With HSE06, we obtain for Sn₃Sc₂Cl₁₂ in Pm a calculated E_gap of 3.79 eV. With r2SCAN, we obtain for YZr3N4 in Pm-3m a calculated E_gap of 0.00 eV.